Compound  Symmetry  Case  Theory  Remark  Result
ordered Ge<sub>0.375</sub>Si<sub>0.625</sub>  Pmm2  (001)-plane biaxial strain: +1.5%  Tersoff (force field)  -  cell volume per atom 21.3 Å³/atom
Nb<sub>3</sub>Mn<sub>8</sub>Al  P3m1  -  DFT-PBEsol  -  magnetization M 0.08 μB per atom
SrMgF<sub>4</sub>  Cmc2<sub>1</sub>  (001)-plane biaxial strain: +2%  CHGNet 0.3.0 (machine-learned potential)  -  energy difference ΔE with respect to the unstrained lattice 2.578 meV per atom; ⟨σ<sub>∥</sub>⟩ (tension positive) 1.520 GPa
ordered Ti<sub>0.75</sub>Zr<sub>0.25</sub>O<sub>2</sub>  Pmm2  -  DFT-PBE  doubtful  electron effective mass m* 1.37 m_e